Calculated properties

PdCu₂Zn₄ (space group I4/mmm, no. 139) by r2SCAN => per-atom electron population of the occupied Pd(4d) states 9.6, barycentre of the filled part of the Pd 4d band referenced to the Fermi energy -3.73 eV, per-atom electron population of the occupied Cu(3d) states 9.8, barycentre of the filled part of the Cu 3d band referenced to the Fermi energy -3.48 eV, per-atom electron population of the occupied Zn(3d) states 10, barycentre of the filled part of the Zn 3d band referenced to the Fermi energy -7.66 eV